DFT results

Task: estimate the r2SCAN result for AgCu2MnS4 in I-42m, tetragonal (at T = 300 K).
Answer: cubic forces at classical thermal displacements percent of harmonic 28, four phonon percent of heat carrying phonons scattering 21 and tunnelling percent of conductivity 8